Computed values

Q: What does r2SCAN+rVV10 give for MgAl$_2$S$_2$Se$_2$ (R-3m) (at a (0001) biaxial strain of -2.4%, indices referred to the ordered structure's axes)?
A: The calculated widest gap near the Fermi level is 2.679 eV and the calculated gap between filled and empty levels is 2.679 eV.

Q: What does HSE06@PBE give for a neutral Te-site vacancy (V$_{Te}$) (site 5 of 9) in a sheet of Bi$_5$SbTe$_9$ (supercell size: 30 atoms)?
A: The calculated widest gap near the Fermi level is 1.009 eV and the calculated gap between filled and empty levels is 1.009 eV.

Q: What does r²SCAN give for Ti-site Bi (Bi$_{Ti}$) in LiNbO3-type manganese titanate (1/8 substitution)?
A: The calculated widest gap near the Fermi level is 0.957 eV and the calculated gap between filled and empty levels is 0.000 eV.

Q: What does LDA (VWN) give for Zn substituting for Ga (site 2 of 5) in Ga5AlP4As2 (P3m1) (20% Zn)?
A: The calculated widest gap near the Fermi level is 0.592 eV and the calculated gap between filled and empty levels is 0.000 eV.